Simulation summary

| formula | symmetry | expt. | functional | E_form [eV atom⁻¹] |
|---|---|---|---|---|
| Fe₅Si₃ | I4/mcm, no. 140 | Fe5Si3 (P63/mcm): formation enthalpy = -245 kJ/mol (298 K) | DFT-r2SCAN | -0.2 |